Q: What does DFT (r2SCAN) give for simple cubic barium bismuth oxide?
A: The crystal density is 7.85 g cm⁻³, the E$_{compound}$ − E$_{competing}$ phases is 27 meV/atom, the cohesive energy is 4.54 eV per atom and the DOS at E$_{F}$ is 0.16 per eV per atom.
Experiment gives BaBiO3 (orthorhombic) a density of 7.88 g/cm³.

Q: What does DFT (r2SCAN) give for AuAlWO6 (space group C2) (no spin)?
A: The crystal density is 8.09 g cm⁻³ and the cohesive energy is 5.42 eV per atom.

Q: What does r²SCAN+rVV10 give for La2PtO5 (space group P21/c)?
A: The crystal density is 8.65 g cm⁻³, the E$_{compound}$ − E$_{competing}$ phases is 1 meV/atom and the cohesive energy is 6.27 eV per atom.

Q: What does r²SCAN+rVV10 give for Cu3In3Ga2P2S6 (space group Cm)?
A: The crystal density is 4.65 g cm⁻³, the E$_{compound}$ − E$_{competing}$ phases is 11 meV/atom and the cohesive energy is 3.84 eV per atom.

Q: What does r²SCAN+rVV10 give for TiRu$_{2}$P$_{3}$ (space group Pnma, orthorhombic)?
A: The crystal density is 6.68 g cm⁻³, the E$_{compound}$ − E$_{competing}$ phases is 83 meV/atom, the cohesive energy is 5.65 eV per atom and the DOS at E$_{F}$ is 0.47 per eV per atom.

Task: estimate the DFT (r2SCAN) result for Ti$_{3}$Si (space group Cmcm, orthorhombic).
Answer: crystal density 4.39 g cm⁻³, cohesive energy 5.15 eV per atom and DOS at E$_{F}$ 0.824 per eV per atom

Q: What does r²SCAN+U give for Ti$_{2}$GeO$_{5}$ (space group Imma, orthorhombic)?
A: The crystal density is 4.31 g cm⁻³, the E$_{compound}$ − E$_{competing}$ phases is 42 meV/atom and the DOS at E$_{F}$ is 0.01 per eV per atom.

Q: What does DFT (r2SCAN) give for MgZr$_{2}$Fe$_{2}$ (space group P4/mbm, tetragonal)?
A: The crystal density is 5.80 g cm⁻³, the E$_{compound}$ − E$_{competing}$ phases is 149 meV/atom, the cohesive energy is 4.46 eV per atom and the DOS at E$_{F}$ is 0.89 per eV per atom.

Q: What does r²SCAN+rVV10 give for Zn$_{2}$CrS$_{4}$ (space group C2/m, monoclinic)?
A: The crystal density is 3.61 g cm⁻³, the E$_{compound}$ − E$_{competing}$ phases is 144 meV/atom and the cohesive energy is 3.59 eV per atom.

Task: estimate the r²SCAN+U+rVV10 result for LiV$_{2}$OF$_{7}$ (space group C2/m, monoclinic).
Answer: crystal density 3.70 g cm⁻³ and E$_{compound}$ − E$_{competing}$ phases 126 meV/atom

Q: What does DFT (r2SCAN) give for FeHf$_{2}$ZrN$_{5}$ (space group Cmc2$_{1}$, orthorhombic)?
A: The crystal density is 8.69 g cm⁻³, the E$_{compound}$ − E$_{competing}$ phases is 37 meV/atom and the cohesive energy is 6.66 eV per atom.

Q: What does DFT (r2SCAN) give for YNb3O6 (space group Cm)?
A: The crystal density is 5.85 g cm⁻³, the E$_{compound}$ − E$_{competing}$ phases is 212 meV/atom and the cohesive energy is 6.82 eV per atom.

Q: What does DFT (r2SCAN) give for ZnAu$_{2}$SiS$_{4}$ (space group I-4, tetragonal)?
A: The crystal density is 6.27 g cm⁻³, the E$_{compound}$ − E$_{competing}$ phases is 151 meV/atom and the cohesive energy is 3.50 eV per atom.

Q: What does r²SCAN+rVV10 give for CsBi$_{2}$VO$_{6}$ (space group Cc, monoclinic)?
A: The crystal density is 6.60 g cm⁻³, the E$_{compound}$ − E$_{competing}$ phases is 24 meV/atom and the cohesive energy is 4.75 eV per atom.

Task: estimate the DFT (r2SCAN) result for Y$_{2}$MoO$_{5}$ (space group P-1, triclinic).
Answer: crystal density 5.66 g cm⁻³, E$_{compound}$ − E$_{competing}$ phases 27 meV/atom and cohesive energy 6.75 eV per atom

Task: estimate the r²SCAN+U result for HfTi$_{2}$O$_{5}$ (space group C2/m, monoclinic).
Answer: crystal density 6.02 g cm⁻³ and E$_{compound}$ − E$_{competing}$ phases 76 meV/atom

Task: estimate the DFT (r2SCAN) result for MnIrAl (space group P4/mmm, tetragonal).
Answer: crystal density 10.91 g cm⁻³, E$_{compound}$ − E$_{competing}$ phases 34 meV/atom, cohesive energy 5.33 eV per atom and DOS at E$_{F}$ 0.34 per eV per atom

Task: estimate the DFT (r2SCAN) result for Fe$_{6}$C (space group P-31m, trigonal).
Answer: crystal density 7.43 g cm⁻³, E$_{compound}$ − E$_{competing}$ phases 171 meV/atom, cohesive energy 4.92 eV per atom and DOS at E$_{F}$ 0.75 per eV per atom

Q: What does DFT (r2SCAN) give for GdIn$_{3}$O$_{6}$ (space group P2$_{1}$/c, monoclinic)?
A: The crystal density is 7.52 g cm⁻³, the E$_{compound}$ − E$_{competing}$ phases is 34 meV/atom and the cohesive energy is 5.11 eV per atom.

Task: estimate the DFT (r2SCAN) result for Cu$_{2}$RuO$_{3}$ (space group Pnna, orthorhombic).
Answer: crystal density 7.10 g cm⁻³, E$_{compound}$ − E$_{competing}$ phases 129 meV/atom, cohesive energy 4.49 eV per atom and DOS at E$_{F}$ 0.18 per eV per atom

Task: estimate the DFT (r2SCAN) result for NaRh$_{2}$NbO$_{6}$ (space group P-31m, trigonal).
Answer: crystal density 4.84 g cm⁻³, E$_{compound}$ − E$_{competing}$ phases 175 meV/atom and cohesive energy 5.19 eV per atom

Task: estimate the DFT (r2SCAN) result for Th$_{5}$Pt$_{4}$Cd (space group Pmmm, orthorhombic).
Answer: crystal density 13.04 g cm⁻³, E$_{compound}$ − E$_{competing}$ phases 136 meV/atom, cohesive energy 6.29 eV per atom and DOS at E$_{F}$ 0.78 per eV per atom

Q: What does DFT (r2SCAN) give for GdBiO$_{3}$ (space group P31m, trigonal)?
A: The crystal density is 9.07 g cm⁻³, the E$_{compound}$ − E$_{competing}$ phases is 102 meV/atom and the cohesive energy is 5.40 eV per atom.

Q: What does r²SCAN+rVV10 give for Zn2ZrS4 (space group Pnnm)?
A: The crystal density is 4.04 g cm⁻³, the E$_{compound}$ − E$_{competing}$ phases is 32 meV/atom and the cohesive energy is 4.39 eV per atom.